Computed values

## antifluorite lithium sulphide in Fm-3m, No. 225, (110) slab, t_film = 8.0 Å
MACE-MPA-0 (machine-learned potential) results
surface energy γ: 0.49 J/m2

## Ir3Ni in P4/mmm, No. 123, neutral vacant nickel site (Va_Ni), in the iridium-rich limit, using a cell of 32 atoms
HSE06 results
remark: doubtful: it includes the strain energy of another functional's geometry
defect formation energy: 2.15 eV

## cinnabar-type mercuric selenide in P3_221, No. 154, magnesium dopant on a mercury site (Mg_Hg), 1 of 12 replaced
r2SCAN+rVV10 results
length of lattice vector a: 4.238 Å
lattice parameter c: 9.816 Å
doped-site bond distance d_avg, averaged over the 2 nearest neighbours: 2.576 Å
lattice volume change on a per-atom basis: -1.194 %

## Cu3ZnF8 in Cm
HISS results
remark: doubtful: the cell isn't fully relaxed
maximum local spin moment: 0.879 Bohr magnetons

## RbK2TeH in P4/mmm, No. 123, selenium dopant on a tellurium site (Se_Te), 1 of 8 replaced
r2SCAN+D3(BJ) results
substitution energy E_sub: 0.07 eV

## Na5CuAs2 in C2/m, No. 12
PET-MAD-S 1.6 (machine-learned potential) results
mean atomic volume: 22.3 Å³/atom

## AuNiSb in F-43m, No. 216, neutral interstitial boron (B_i), pure-element reservoirs, 24-atom supercell
r2SCAN results
defect formation energy: 2.00 eV

## anti-bixbyite trimagnesium dinitride, fluorine dopant on a nitrogen site (F_N) (site 1 of 2), 1 of 16 replaced
r2SCAN results
length of lattice vector a: 9.990 Å
doped-site bond distance d_avg, averaged over the 6 nearest neighbours: 2.465 Å
lattice volume change on a per-atom basis: 1.752 %